Calculated properties

compound, symmetry, case, method, remark, result
Ni9InSn2 intermetallic, P4/mmm, "neutral nickel vacancy (site 3 of 4), 48-atom cell, chemical potentials of the pure elements", SOGGA, doubtful: it includes the strain energy of another functional's geometry, ΔE_f 1.32 eV
silver aluminum tin selenide AgAlSnSe4, Imma, -, OFR2, -, median of the optical transition energies 3.721 eV